First-principles data

amorphous InGaZnO4 with a low mass density of 5.53 g cm⁻³, O atom (bonded to 1 Ga and 2 Zn at 1.85 to 1.97 Å), defect-free, quenched sample 3; r²SCAN with semicore states (remark: such values missed their lab check; a learned potential made the glass); nuclear quadrupole coupling constant C_Q of ¹⁷O: 4.89 MHz